{"compound": "BH₃* → BH₂* + H* on Mo(321) precovered with 7.2 Br/nm²", "system": "1.11 nm² cell", "method": "harmonic transition-state theory on r²SCAN+rVV10//rev-vdW-DF2", "remark": "the same calculation in rev-vdW-DF2 missed its lab check on clean surfaces' barriers", "200 °C forward rate constant, log10(k/s⁻¹)": 13.0, "300 °C forward rate constant, log10(k/s⁻¹)": 13.1, "400 °C forward rate constant, log10(k/s⁻¹)": 13.1, "log10 of the backward rate constant in site⁻¹ s⁻¹ at 300 °C and unit coverages": 7.2}
{"compound": "calcium-doped HfO₂, antipolar orthorhombic phase (Pbca), 6.25% of cation sites doped, 3.12% of oxygen sites vacant as compensation", "system": "clamped to the polar phase's (001) plane at -2% biaxial strain, in its own lowest orientation, one quasi-random Hf30Ca2O62 cell", "method": "HSE06 on r²SCAN+rVV10 geometries", "remark": "not checked against measurements", "energy referenced to the polar Pca21 film [meV per formula unit]": -55.9}
{"compound": "monoclinic hafnium(IV) oxide", "system": "lithium–carbon defect pair (Liᵢ–C_O), charge 0, spin 1/2, on the O site with 4 Hf at a mean 2.20 Å, about C1 symmetry, nucleus: C with 1 Li at 2.09 Å and 4 Hf at 2.17 to 2.31 Å, part of the defect and with the most spin", "method": "r²SCAN on HSE06 geometries", "net unpaired spin inside the atomic Voronoi polyhedron [electrons]": 0.686}
{"compound": "β-Si3N4(0001) with 6.0 NH2 and 6.0 NH per nm²", "system": "reaction N-H* + N-B(NH2)2* → (N)2B(NH2)* + NH3 (condensation; following N-H* + BCl3 → N-BCl2* + HCl and then N-BCl2* + NH3 → N-BCl(NH2)* + HCl and then N-BCl(NH2)* + NH3 → N-B(NH2)2* + HCl; the grafted B is bonded to one NH of the surface), 1.50 nm² cell", "method": "HSE06-D3(BJ)//r²SCAN+rVV10", "remark": "not checked against measurements", "energy of reaction including desorption of the gaseous product [eV]": 1.05, "surface reaction energy before desorption of the gaseous product [eV]": 1.14}
{"compound": "Pca2_1 Hf₀.₅Zr₀.₅O₂ (011) slab in vacuum (8 cation layers)", "system": "polar axis c, Hf and Zr in alternate planes, with 1 × (Cl⁻ added on the positive face and H⁺ added on the negative face) per 37 Å² cell", "method": "one-shot HSE06 on r²SCAN+rVV10 orbitals and geometries", "remark": "not checked against measurements; the bare film is only metastable; sensitive to the arrangement of H", "IE shift vs. bare film (from bulk Ev, avg. of both faces) [eV]": 1.22}
{"compound": "ordered Ga₀.₂₅Al₀.₇₅P", "space_group": "No. 215", "system": "sodium substituting for aluminum, an ordered alloy", "method": "r²SCAN with HSE06 band edges + a polaron self-interaction correction", "remark": "may be too deep", "charge-state transition level (-1/-2) referenced to the VBM [eV]": 1.24, "charge-state transition level (-1/-2) under the CBM [eV]": 1.06}
{"compound": "OsAl", "space_group": "No. 221", "system": "gold diffusing by the vacancy mechanism, on Al's site, paired with a vacancy of Al", "method": "DFT (r2SCAN)", "remark": "not checked against measurements; a lower, disordered structure isn't counted; in the lowest pair an atom of Os has filled the Al vacancy and left its own site empty", "vacancy–solute binding energy, positive for attraction [eV]": 0.63}
{"compound": "amorphous oxide of In and Ga in the atomic ratio 2:1", "system": "In atom (neighbours O at 2.11, 2.16, 2.32, 2.33 and 2.38 Å; H at 1.85 Å; nearest metal In at 3.28 Å; 1.85 Å from the defect) at interstitial H (charge -1; as H on metal; nearest metals In at 1.8 Å, In at 2.0 Å, In at 2.1 Å, Ga at 3.2 Å and In at 3.5 Å)", "method": "LAK on r²SCAN geometries", "remark": "such values missed their lab check, which had only other elements; a learned potential made the glass; usually not the lowest form at this charge", "¹¹⁵In NMR quadrupolar coupling parameter C_Q [MHz]": -247, "EFG asymmetry parameter η": 0.73}
{"compound": "Mo(110)–amorphous Al₂O₃–Mo(110) junction with O added at an areal density of 6.2 nm⁻²", "system": "Al on Mo's site (1.0 Å outside the electrode's outer plane; nearest its centre are Al at 0.0 Å, O at 1.8 Å and O at 1.9 Å) in a stack", "method": "PBEsol on r²SCAN geometries", "remark": "atoms' shifts narrowly missed their lab check; one small model of the interface; the stack has a lower, rebuilt form", "defect-induced initial-state O 1s core-level shift for one atom 1.8 Å from the defect center [eV]": -0.36, "initial-state O 1s core-level shift (CLS) in binding energy due to the defect for a single atom at 1.9 Å from its centre (lower in value of 2 inequivalent sites there) [eV]": -0.10, "initial-state O 1s BE shift due to the defect for the atom with the higher of 2 distinct values 1.9 Å from its center [eV]": 0.23, "defect-induced initial-state Mo 3d core-level shift for one atom 2.7 Å from the defect center [eV]": -0.21, "defect-induced initial-state Al 2p core-level shift for one atom 2.8 Å from the defect center [eV]": 0.15, "defect-induced initial-state Mo 3d core-level shift for one atom 2.8 Å from the defect center [eV]": -0.13}
{"compound": "GaN, layered hexagonal, buckling suppressed by constraint, cation-site dopants Sr (12.5%) and Hf (12.5%)", "system": "stress-free, one quasi-random Ga36Sr6Hf6N48 cell", "method": "HSE06 on r²SCAN+rVV10 geometries", "remark": "not checked against measurements", "ΔE vs. wurtzite (B4) [meV per formula unit]": 331.8}
{"compound": "OH-terminated α-cristobalite SiO₂(101) with 4.9 single Si-OH groups per nm²", "system": "band of the antisymmetric deformation of CH3 bonded to N (8 modes per cell) at the reacting site after the step Hf-O-H* + SiH(NMe2)3 → Hf-O-SiH(NMe2)2* + HNMe2 (earlier: HfCl4 binds at O-H and loses Cl as HCl, then H2O replaces the grafted group's Cl with OH, releasing HCl (three times)), 1.6 nm² cell", "method": "rev-vdW-DF2", "remark": "such values missed their lab check in r2SCAN+rVV10; the product may have lower forms", "harmonic freq. (intensity-weighted avg.) [cm⁻¹]": 1448}
{"compound": "quartz-type germanium(IV) oxide", "system": "interstitial titanium (Tiᵢ) diffusion, path: the lowest for long-range travel along one line, charge +4", "method": "DFT-PBEsol", "remark": "a rival form or path lies close; not checked against measurements", "activation volume for migration (positive when the barrier increases with pressure) [Å³]": 0.2, "slope of migration energy vs. tensile biaxial strain in the (001) plane [meV/%]": 2, "lowest (signed) strain coefficient of the migration energy among orientations, under uniaxial tension along [100] [meV/%]": -43, "maximum strain derivative of the migration barrier over orientations, uniaxial stress along [100] (tensile strain positive) [meV/%]": 26}
{"compound": "amorphous Ga-Zn oxide (Ga:Zn = 1:1)", "system": "Zn atom (bonded to 3 O and 1 H; to 4 O without the defect; 1.90 Å from the defect) at an O vacancy holding one H (charge -1; as H on metal; the missing O was bonded to 2 Ga and 2 Zn; nearest metals Ga at 1.1 Å, Ga at 1.7 Å, Zn at 2.3 Å, Zn at 2.4 Å and Zn at 3.5 Å)", "method": "HSE06 on r²SCAN geometries", "remark": "such values missed their lab check; a learned potential made the glass; metals trap two of the electrons", "⁶⁷Zn quadrupole coupling constant (C_Q) [MHz]": 39.5}
{"compound": "BP (boron monophosphide)", "space_group": "No. 216", "system": "in tension along [111], other stresses relaxed", "method": "DFT-PBEsol", "remark": "not checked against measurements", "engineering tensile strain at peak stress [%]": 16.4}
{"compound": "2H-aluminium nitride", "system": "osmium substituting for aluminum, charge +2, spin 1/2, about Cs symmetry, nucleus: N with 3 Al at 1.95 to 1.96 Å and 1 Os at 2.01 Å, 2.01 Å from the atom with the most spin", "method": "DD-PBE0 on HSE06 geometries", "isotropic part of the nitrogen-14 hyperfine tensor [MHz]": -0.35, "nitrogen-14 anisotropic hyperfine parameter (A∥ − a)/2 [MHz]": 3.64, "¹⁴N NQCC [MHz]": 2.60, "net unpaired spin inside the atomic Voronoi polyhedron [electrons]": 0.054}
{"compound": "a-HfSiO₄", "system": "reaction Si-O + CH3OH → Si-OCH3 + H-O of one molecule with one Si-O bond, at one 1.62 Å bond picked for a low transition state, with the attacked Si bonded to 4 O, and the leaving O to 1 Si and 2 Hf at angles of 93° and 171° to the bond, before the molecule comes", "method": "r²SCAN+rVV10", "remark": "a learned potential made the glass", "Bader effective charge of the Si being attacked [e]": 3.24, "Bader charge on the leaving O atom [e]": -1.50}
{"compound": "an As dangling bond (backed by three Ga) near the interface of HfO2 on GaAs(110)", "system": "1.2 Å into the GaAs from interface 2, the lower (110) face of GaAs against HfO2, total charge 0, reaction: As• + H2O → As-OH + H", "method": "hybrid DFT (HSE06)", "remark": "one path at one site in one model; the released atom ends up bonded, not free; an end point may not be fully relaxed; more than one step, with one saddle converged; the path dips below its start; not checked against measurements", "forward activation energy [eV]": 2.10}
{"compound": "non-crystalline In–Ga–Zn oxide with [In]:[Ga]:[Zn] = 3:1:1", "system": "O atom (neighbours Ga at 1.94 Å (which has 4 O), Zn at 2.06 Å (4 O), In at 2.20 Å (5 O), In at 2.40 Å (5 O); 2.63 Å from the defect) at an O vacancy (charge +2; the missing O was bonded to 3 In; nearest metals In at 2.2 Å, In at 2.5 Å, In at 3.1 Å, Ga at 3.5 Å and In at 3.5 Å), 1 eV broadening, energy scale calibrated to ZnO's measured peak", "method": "r²SCAN with a full core hole", "remark": "such values missed their lab check; a learned potential made the glass", "E_onset (O K-edge, σ = 0.25 Mb) [eV]": 531.40, "O K-edge XAS centroid (528–548 eV) [eV]": 538.28, "location of the 1st of 2 maxima in the O K-edge absorption cross-section [eV]": 534.1, "hν at the 2nd of 2 O K-edge absorption maxima [eV]": 538.3}
{"compound": "transformation of Si(OH)₃(OCH₃) plus H₃PO₄ into CH₃OH plus Si(OH)₃(OP(O)(OH)₂) under aqueous conditions", "system": "undissociated molecules at 1 mol/L in pure water, no explicit solvent", "method": "r²SCAN-D4/SMD//B3LYP-D4", "remark": "checked against only a few measurements", "G(products) − G(reactants) at 25 °C [kJ mol⁻¹]": -2.0}
{"compound": "Ru(0001), with a quarter layer of O in hcp hollows (2×2)", "system": "band of the symmetric Ru-C stretch of CH2 bonded to C and two Ru (mixed with the skeletal bend at CH2 bonded to C and two Ru; one mode per cell) at the reacting site after the step ZnEt2 → ZnEt* + Et*, 1.0 nm² cell", "method": "rev-vdW-DF2", "remark": "the product may have lower forms", "mean bond distance of the stretching bonds [Å]": 2.205}
{"compound": "isolated AlN(101̄0) slab of 6 cation planes built from the P6_3mc wurtzite phase", "system": "3×2 cell, bare, doped with 1 In for Al per 92 Å² cell, dopants in the outermost cation layer", "method": "one-shot HSE06 on r²SCAN+rVV10 orbitals and geometries", "remark": "not checked against measurements; the k-mesh can miss a band edge", "ionisation energy I for the face near the dopant sites [eV]": 6.29, "ionisation energy of the far face [eV]": 6.46, "electron affinity (E_vac − EC), near-dopant face [eV]": 3.25, "electron affinity of the far surface [eV]": 3.42, "computed VBM–CBM gap (counting any surface states) [eV]": 3.04}
{"compound": "α-dibismuth triselenide", "system": "carbon substituting for selenium, on the 6c site with 3 Bi neighbours at a mean 2.85 Å", "method": "r²SCAN+rVV10", "remark": "this charge state isn't settled", "local magnetic moment on the C atom in charge state -1, within its PAW sphere [μB]": 0.41}
{"compound": "GaN (gallium mononitride)", "space_group": "No. 186", "system": "Ga primary knock-on atom (PKA), wurtzite structure, bonded to 4 N, 192-atom cell at 0 K, kicked along [0.91 -0.22 -0.69 -1], 48° from pointing at a bonded neighbour, on a line that passes 0.9 Å from the N atom 4.5 Å ahead, one trajectory after a recoil of 29.7 eV", "method": "PBEsol on r²SCAN geometries", "remark": "not checked against measurements", "total formation energy of the relaxed residual defects [eV]": 10.70}
{"compound": "interstitial fluorine in amorphous indium gallium zinc oxide (In:Ga:Zn = 2:3:1)", "system": "at a site where it rests at charge -1 as a fluoride ion, with F bonded to In at 2.12 Å, In at 2.17 Å, Fermi level at the conduction band minimum, against ½F2", "method": "DFT (r2SCAN)", "remark": "a learned potential made the glass; not checked against measurements; one site in one model; includes a lasting rearrangement of the glass", "energy of formation for charge state -1 [eV]": -2.87}